DFT (PBEsol) predicts that C substituting for Si at the (101) twin boundary in MnP-type NiSi (one solute atom per 1.01 nm²) (remark: not checked against measurements; the fracture surfaces are metastable) has a Rice-Wang change in work of separation per solute atom, solute left in its as-cleaved position (negative if embrittling) of -0.55 eV.
DFT (PBEsol) gives Ag at the Cu(111)/Ti(0001) coincidence interface (one solute per 0.66 nm² of interface, lattice-matched at 4:3 surface cells with a 30° twist, mismatch strain of -0.6% and -0.6% taken up by Ti) (remark: the same calculation in r2SCAN missed its lab check; an idealized interface, with no sites tried inside the Ti; the conductor would break within itself first) a Rice-Wang change in work of separation per solute atom, solute on the Ti fracture surface (negative if embrittling) of -0.59 eV.
DFT (PBEsol) predicts that substitutional Ru at the Al site of the Σ5 (310)[001] symmetric tilt grain boundary in CsCl-type NiAl (area per solute atom of 0.78 nm²) (remark: not checked against measurements) has an effect of solute on work of separation, per solute atom, Rice-Wang (positive = cohesion-enhancing, negative = embrittling), ground-state solute site on either fracture surface of 0.26 eV.
r2SCAN meta-GGA gives Cu(H) Σ11 (113)/[1-10] symmetric tilt grain boundary, fcc Cu host with H at the boundary (area per solute atom of 0.85 nm²) (remark: only its sign was checked against measurements) an effect of solute on work of separation, per solute atom, Rice-Wang (positive = cohesion-enhancing, negative = embrittling), ground-state solute site on either fracture surface of -0.67 eV and a change in the Griffith work of interfacial separation due to the solute (most stable site on either fracture surface) of -0.13 J/m2.